Simulation summary

DD-PBE0 on HSE06 geometries predicts that a technetium-on-tin substitution in rutile SnO2 (charge +1, spin 1, about C2h symmetry, nucleus: Sn with 6 O at 2.05 to 2.13 Å, 3.2 Å from the atom with the most spin, mean of 2 alike) has an atomic spin population (Voronoi partitioning) of 0.014 electrons.
DD-PBE0 on HSE06 geometries predicts that Mo on Ti's site in rutile TiO2 (P42/mnm) (charge -1, spin 3/2, about D2h symmetry, nucleus: Mo with 6 O at 2.05 to 2.06 Å, part of the defect and with the most spin) has an atomic spin population (Voronoi partitioning) of 2.053 electrons.
DD-PBE0 on HSE06 geometries gives a pair made of a gallium-on-silicon substitution and a magnesium-on-silicon substitution in 4H-SiC (4H polytype, charge 0, spin 3/2, on the hexagonal site of Si and the quasi-cubic site of Si, about Cs symmetry, nucleus: Si with 4 C at 1.82 to 1.89 Å, 1.82 Å from the atom with the most spin, mean of 2 alike) an atomic spin population (Voronoi partitioning) of 0.008 electrons.
r2SCAN on HSE06 geometries predicts that F on O's site next to Hf on Zr's site in monoclinic ZrO2 (P21/c) (charge 0, spin 1/2, on the O site with 3 Zr at a mean 2.09 Å, about C1 symmetry, nucleus: Zr with 7 O at 2.04 to 2.28 Å, 3.37 Å from the atom with the most spin) has an atomic spin population (Voronoi partitioning) of 0.050 electrons.
HSE06 gives a pair made of substitutional germanium and substitutional sulfur in Si (charge +1, spin 1/2, about C3v symmetry, nucleus: Si with 4 Si at 2.35 to 2.36 Å, 3.65 Å from the atom with the most spin, mean of 3 alike) an atomic spin population (Voronoi partitioning) of 0.024 electrons, an integrated s spin density inside the atomic PAW sphere of 0.003 electrons, a site-projected net spin of p character (PAW sphere) of 0.003 electrons and a d-orbital spin population in the atom's PAW sphere of 0.002 electrons.
DD-PBE0 on HSE06 geometries gives Sr on Hf's site next to Sr on Hf's site in HfZrO4 (Pc) (polar orthorhombic phase, Hf and Zr in alternate (001) planes, charge -1, spin 1/2, about C1 symmetry, nucleus: Sr with 8 O at 2.22 to 2.70 Å, part of the defect, 2.28 Å from the atom with the most spin) (remark: this charge is never the stable one) an atomic spin population (Voronoi partitioning) of 0.025 electrons.
r2SCAN on HSE06 geometries gives a pair made of a tungsten-on-hafnium substitution and an oxygen vacancy defect in monoclinic HfO2 (P21/c, #14) (charge 0, spin 1, on the O site with 4 Hf at a mean 2.20 Å, about C1 symmetry, nucleus: Hf with 6 O at 2.01 to 2.27 Å, 3.32 Å from the atom with the most spin) an atomic spin population (Voronoi partitioning) of -0.018 electrons.
HSE06 gives a rhenium-on-silicon substitution in β-Si3N4 (charge +2, spin 1/2, about Cs symmetry, nucleus: Si with 4 N at 1.71 to 1.79 Å, 3.17 Å from the atom with the most spin) an atomic spin population (Voronoi partitioning) of 0.007 electrons, an integrated s spin density inside the atomic PAW sphere of 0.002 electrons, a site-projected net spin of p character (PAW sphere) of 0.005 electrons and a d-orbital spin population in the atom's PAW sphere of 0.001 electrons.
HSE06 predicts that Au on In's site in zinc-blende InP (F-43m) (charge +1, spin 3/2, about Td symmetry, nucleus: P with 4 In at 2.56 Å, 10.54 Å from the atom with the most spin, mean of 12 alike) (remark: the ground state is unsure) has an atomic spin population (Voronoi partitioning) of 0.010 electrons and a site-projected net spin of p character (PAW sphere) of 0.006 electrons.
r2SCAN on HSE06 geometries gives Re on C's site in C (Fd-3m) (charge +1, spin 1, about Td symmetry, nucleus: C with 4 C at 1.53 to 1.55 Å, 4.38 Å from the atom with the most spin, mean of 12 alike) an atomic spin population (Voronoi partitioning) of 0.000 electrons.
r2SCAN on HSE06 geometries gives a pair made of a zirconium-on-silicon substitution and a zirconium-on-silicon substitution in α-quartz SiO2 (P3221, #154) (charge -1, spin 1/2, about C1 symmetry, nucleus: Si with 4 O at 1.58 to 1.63 Å, 5.15 Å from the atom with the most spin) (remark: a lower, rearranged state exists) an atomic spin population (Voronoi partitioning) of 0.005 electrons.
r2SCAN on HSE06 geometries gives a titanium-on-yttrium substitution in C-type Y2O3 (charge 0, spin 1/2, on the Y site with 6 O at a mean 2.28 Å, about S6 symmetry, nucleus: Y with 6 O at 2.25 to 2.32 Å, 3.46 Å from the atom with the most spin, mean of 6 alike) an atomic spin population (Voronoi partitioning) of 0.001 electrons.
HSE06 predicts that Si on Hf's site next to Y on Hf's site in HfSiO4 (I41/amd) (charge -2, spin 1/2, about C1 symmetry, nucleus: Y with 8 O at 2.18 to 2.39 Å, part of the defect, 3.2 Å from the atom with the most spin) has an atomic spin population (Voronoi partitioning) of 0.000 electrons.
PBEsol on HSE06 geometries predicts that Sb on N's site in wurtzite AlN (P63mc) (charge -1, spin 1/2, about Cs symmetry, nucleus: Al with 4 N at 1.86 to 1.90 Å, 4.92 Å from the atom with the most spin, mean of 2 alike) has an atomic spin population (Voronoi partitioning) of 0.012 electrons.
PBEsol on HSE06 geometries predicts that a pair made of an oxygen-on-phosphorus substitution and a gallium vacancy defect in GaP (charge -1, spin 1/2, about C1 symmetry, nucleus: Ga with 4 P at 2.34 to 2.38 Å, 2.34 Å from the atom with the most spin) has an atomic spin population (Voronoi partitioning) of 0.008 electrons.
DD-PBE0 on HSE06 geometries gives a pair made of a beryllium-on-gallium substitution and an oxygen-on-arsenic substitution in GaAs (charge -1, spin 1/2, about Cs symmetry, nucleus: Ga with 4 As at 2.45 to 2.46 Å, 4.05 Å from the atom with the most spin, mean of 2 alike) (remark: this charge is never the stable one) an atomic spin population (Voronoi partitioning) of 0.025 electrons.
PBEsol on HSE06 geometries predicts that a pair made of a calcium-on-aluminum substitution and a silicon-on-aluminum substitution in α-Al2O3 (charge +1, spin 1/2, about C1 symmetry, nucleus: Si with 6 O at 1.80 to 1.84 Å, part of the defect, 5.28 Å from the atom with the most spin) has an atomic spin population (Voronoi partitioning) of 0.000 electrons.
DD-PBE0 on HSE06 geometries gives a pair made of an aluminum-on-indium substitution and a molybdenum-on-indium substitution in bixbyite In2O3 (charge +1, spin 1, on the In site with 6 O at a mean 2.18 Å and the In site with 6 O at a mean 2.19 Å, about C1 symmetry, nucleus: Mo with 6 O at 2.01 to 2.17 Å, part of the defect and with the most spin) an atomic spin population (Voronoi partitioning) of 1.629 electrons.
HSE06 predicts that a pair made of substitutional nitrogen and substitutional silicon in Ge (at the measured lattice, charge 0, spin 1/2, about Cs symmetry, nucleus: Si with 1 N at 1.80 Å and 3 Ge at 2.42 to 2.50 Å, part of the defect, 3.8 Å from the atom with the most spin) has an atomic spin population (Voronoi partitioning) of 0.011 electrons, a site-projected net spin of p character (PAW sphere) of 0.002 electrons and a d-orbital spin population in the atom's PAW sphere of 0.001 electrons.
PBEsol on HSE06 geometries gives a pair made of an aluminum-on-zinc substitution and a lithium-on-zinc substitution in ZnGaInO4 (P2/m, #10) (Ga and Zn ordered in rows, charge +1, spin 1/2, about C1 symmetry, nucleus: Ga with 5 O at 1.87 to 2.12 Å, 1.92 Å from the atom with the most spin) an atomic spin population (Voronoi partitioning) of -0.007 electrons.
PBEsol on HSE06 geometries gives a cobalt-on-lanthanum substitution in A-type La2O3 (charge +2, spin 3, about Cs symmetry, nucleus: La with 7 O at 2.32 to 2.69 Å, 5.98 Å from the atom with the most spin) (remark: a lower, rearranged state exists; not a gapped ground state in this method) an atomic spin population (Voronoi partitioning) of 0.011 electrons.